Calculated properties

Formula	Symmetry	Functional	Remark	E_mix (ref. Si2C and Si2Ge, both Pm) [meV atom⁻¹]
Si8GeC3	Pm, no. 6	PET-MAD-S 1.6 (machine-learned potential)	doubtful: the cell and its end members may not have kept one structure	-33.00